Crystal; Symmetry; Theory; Remark; Formation enthalpy [eV atom⁻¹]
Zn6Sn; R-3m; PET-OMat-S (machine-learned potential); -; 0.10
intermetallic Rh3Pt2Ni; C2/m, #12; OFR2; doubtful: it includes the strain energy of another functional's geometry; 0.00
C7H6N4Te; P-1; MS-PBEl; doubtful: it includes the strain energy of another functional's geometry; 0.16
Na2InAlSe4 (sodium indium aluminum selenide); I-4, #82; vdW-DF3-opt2; -; -0.91
intermetallic VIr5; Cmmm, #65; RPA@r2SCAN; doubtful: it includes the strain energy of another functional's geometry; -0.33
Ta3Cd2; I4/mmm; TM; -; 0.17
As4Se2S3; C2/c, #15; HSE06+D3(BJ); doubtful: it includes the strain energy of another functional's geometry; -0.07
Hf3TiSe5Te3; P3m1; LDA; doubtful: it includes the strain energy of another functional's geometry; -1.11
intermetallic TaIr; Pnma, #62; PET-OMat-S (machine-learned potential); -; -0.60
MoHf4C2N3; I4mm, #107; GGA-PBEsol; -; -1.32
C26H12F6P2S4; P-1, #2; HSE06+D3(BJ); doubtful: it includes the strain energy of another functional's geometry; -0.20
TiSn2S6 (titanium tin sulfide); P-31m, #162; LDA; doubtful: it includes the strain energy of another functional's geometry; -0.74